{"formula": "amorphous phase of In-Ga-Zn-O with 3:2:1 cation stoichiometry", "case": "O atom (neighbours Ga at 1.84 Å (which has 4 O), In at 2.11 Å (6 O), In at 2.14 Å (5 O); 2.73 Å from the defect) at an O vacancy (charge 0; the missing O was bonded to 1 In and 2 Ga; nearest metals In at 1.7 Å, Ga at 1.8 Å, Ga at 2.6 Å, Ga at 3.1 Å and In at 3.8 Å), 1 eV broadening, energy scale calibrated to ZnO's measured peak", "xc": "r²SCAN with half a core hole", "remark": "not checked against measurements; a learned potential made the glass", "σ_peak (O K-edge absorption, 1st of 4 peaks) [Mb]": 1.12, "oxygen K-edge photoabsorption cross section at peak 2 of 4 [Mb]": 1.03, "O K-edge XAS peak height (absolute cross section, 3rd of 4 peaks) [Mb]": 0.66, "O K-edge absorption cross section at the 4th of 4 peaks [Mb]": 0.59}
{"formula": "amorphous In-Ga-Zn oxide (In:Ga:Zn = 1:4:1)", "case": "O atom (neighbours Ga at 1.85 Å (which has 4 O), Ga at 1.98 Å (5 O), In at 2.20 Å (6 O), Zn at 2.24 Å (5 O)), defect-free, quenched sample 3, 1 eV broadening, energy scale calibrated to ZnO's measured peak", "xc": "r²SCAN with half a core hole", "remark": "not checked against measurements; a learned potential made the glass", "σ_peak (O K-edge absorption, 1st of 3 peaks) [Mb]": 1.33, "oxygen K-edge photoabsorption cross section at peak 2 of 3 [Mb]": 1.10, "O K-edge XAS peak height (absolute cross section, 3rd of 3 peaks) [Mb]": 0.41}